Q: What does DFT (PBEsol) give for a neutral Co vacancy (4-fold site) in PtCoGe (space group P3m1) (calculated in a cell of 36 atoms) (remark: doubtful)?
A: The cell spin magnetic moment is 0.346 μB.

Q: What does rMS-RPBEl give for the (100) surface of BaCoNiP2 (space group I-4m2) (7.6 Å film)?
A: The WF is 3.4 eV.

Q: What does r2SCAN meta-GGA give for Ca3ZnTa4N4O8 (space group P-42m)?
A: The directionally averaged hole effective mass (harmonic mean) is 0.400 m_0.

Task: estimate the r²SCAN+SOC result for Pt4B (space group R-3m).
Answer: density of electronic states g(E) within roughly 0.2 eV on either side of the Fermi level 0.602 states/eV per atom